DFT results

Pd20Te7 (0001) surface (#148) / r2SCAN / WF: 4.66 eV
Ni2Si3 (Pnma) / r2SCAN / mean formation energy of a set of vacancies: 1.37 eV
Co2Ga2Ge (#164) / r2SCAN / modulus of elasticity in shear: 82 GPa / tensile modulus: 210 GPa
Pr2Ni3P4 (#115) / r2SCAN / formation energy per atom: -1.08 eV atom⁻¹
ZrOsSi (101) surface (#62) / the study of adsorption in HSE06 (starting from r2SCAN's structures) / ΔE_H* (HSE06): -1.289 eV
Mg5SeS4 (R-3m) / r2SCAN / interband spacing to the next-higher band at the electron band edge: 1.15 eV / closest approach in energy of the top valence band to the next lower band around the VBM: 0.00 eV / smallest principal effective mass of holes: 0.74 m_0 / energy separation between the VBM and the opposite-spin valence band edge: 0.00 eV / energy separation between the highest and second-highest valence bands at the VBM k-point: 0.00 eV
gadolinium(III) chloride (GdCl3) (#63) / r2SCAN+U, at the ground state's structure / predicted Ce³⁺ 5d level position below the host CBM: 0.32 eV
Ag2CdSiTe4 (I-42m) / HSE06 / calculated bandgap energy: 1.10 eV
CaRhGe3 (100) surface (#107) / r2SCAN / E_surf: 0.88 J m⁻²
Cu2HgSnSe4 (#82) / r2SCAN+rVV10 / formation energy per atom: -0.32 eV atom⁻¹
TaNb4W4 (#139) / r2SCAN / elongation of the Wulff shape: 1.04 / flatness of the Wulff construction: 1 / weighted surface energy of the Wulff shape: 2.86 J m⁻² / formation energy at a particle size of 5 nm: 0.327 eV atom⁻¹ / equilibrium morphology sphericity: 0.95
Mn3Al9Si (#194) / r2SCAN / modulus of elasticity in shear: 81 GPa / tensile modulus: 197 GPa
Mg2Rh3As3 (#71) / r2SCAN / volume: 17.4 Å³/atom
Ga24Si5CO48 (#10) / r2SCANh / volume: 10.4 Å³/atom
SrHfSb2 (#166) / r2SCAN+rVV10 / elongation of the Wulff shape: 1.08 / flatness of the Wulff construction: 1 / area fraction of the dominant facet family in the Wulff shape: 100 % / weighted surface energy of the Wulff shape: 0.63 J m⁻² / formation energy at a particle size of 5 nm: -0.754 eV atom⁻¹ / equilibrium morphology sphericity: 0.81
Tb3Cu4Ge4 (121) surface (#71) / RPBE / H adsorption energy (RPBE): -0.323 eV
Ag16Ge7RuO24 (P1) / r2SCAN / formation energy per atom: -0.89 eV atom⁻¹
In5As3Se3 (#25) / r2SCAN+rVV10 / flatness of the Wulff construction: 1
Ti9O2N4 (#165) / r2SCAN / γ (most stable face and termination): 2.05 J m⁻² / electron work function for the energetically most favorable surface orientation and termination: 3.48 eV
MoCuGe24Si32P6 (#1) / r2SCAN / bulk elastic modulus: 83 GPa
ScSI (Pmmn), gap: HSE06 / the Bethe-Salpeter equation (on r2SCAN's bands) / S_1 exciton binding energy (BSE): 0.208 eV / energy separation from S_1 to the first bright excitonic state: 0.000 meV / energy spacing from the lowest singlet exciton (S_1) to the first nondark one: 0.000 meV / total oscillator strength of the lowest bright exciton: 0.28 per nm³ / oscillator strength f of the lowest-energy bright exciton, maximized over light polarization: 0.8 per nm³ / ΔE_ST: 11.9 meV
Mg2CdS3 (Cc), (010) surface / band alignment (HSE06, as a correction to r2SCAN+rVV10) / lower of the HSE06 electron and hole injection barriers from GaAs: 0.34 eV / HSE06 valence band offset (hole barrier) from GaAs at the most stable surface: 1.85 eV / HSE06 CBO vs. GaAs at the lowest-energy facet: 0.34 eV
ScIrO4 (#14), He_i / r2SCAN / binding energy of a single interstitial He atom: -1.26 eV / excess volume of the cell with one added He atom over the pristine cell: 2.6 Å3 / net cell magnetic moment change ΔM for one added He atom: 0.00 μ_B
Fe4CoAl2 (#166) / r2SCAN / volume: 12.0 Å³/atom
Pd5Si2 (111) surface (#15) / r2SCAN / H2O adsorption energy ΔE_ads in the molecular state from r2SCAN: -0.53 eV
Ta4NbGe3 (101) surface (#140) / r2SCAN / E_surf: 1.90 J m⁻²
Fe7Ni2 (#164) / r2SCAN / largest local moment: 3.02 μ_B / saturation magnetisation μ_0M_s: 2.38 T / abs((N_↑ − N_↓)/(N_↑ + N_↓)) at E_F: 52 % / energy by which FM order is favored over the best competing order: 119 meV per magnetic atom
La2Cu2Ag (#65) / r2SCAN / volume: 23.2 Å³/atom
ZnGeTeO6 (P42nm), (110) surface / r2SCAN / E_surf: 1.12 J m⁻²
Hf6ON2 (11-21) surface (#162) / r2SCAN / E_surf: 1.80 J m⁻²
Zn2SnSiAs4 (I-4) / the study of doping limits (r2SCAN, against HSE06's band edges) / n-type Fermi-level pinning position below the conduction band edge: 0.19 eV / E_F − E_V at the p-type doping limit: -0.21 eV / doping limit (lesser of n-type and p-type): -0.21 eV
PbYO (102) surface (#129) / r2SCAN / H2 adsorption energy ΔE_ads in the molecular state from r2SCAN: -0.12 eV